* SiMe3(NMe2) adsorbed on Ru(0001), with a full layer of H in fcc hollows, coverage 0.99 per nm², intact: r2SCAN+rVV10 shortest nonbonded distance from adsorbate H to surface Ru 2.95 Å, largest change in Si-N bond length on adsorption 0.022 Å